Simulation summary

According to ωB97M-V//r2SCAN+rVV10 with a CCSD(T) cluster correction, the etch step (*N)2(*NH)SiF + HF(g) + HF(g) → (*N)2SiF2···*NH2 + HF(g) (HF adding across the Si-N back bond (to *NH), with a second HF as the proton's relay) on β-Si3N4(0001) with a NH2 coverage of 6.0 nm⁻² and a NH coverage of 6.0 nm⁻² (surface unit cell of 1.50 nm²) (remark: not checked against measurements; a proton is already shared or passed in the adsorbed state) has an E_ads of both molecules together before reaction (negative if bound) of -1.36 eV. At the r2SCAN+rVV10 level, the etch step (*O)SiF3 + HF(g) + HF(g) → *OH + HF(g) + SiF4(g) (HF breaking the last Si-O back bond, with a second HF as the proton's relay; once the site has reacted with 1 HF) on hydroxylated α-quartz SiO2(0001) with 9.7 geminal silanols per nm² (surface unit cell of 1.44 nm²) (remark: not checked against measurements) shows an E_ads of both molecules together before reaction (negative if bound) of -1.18 eV.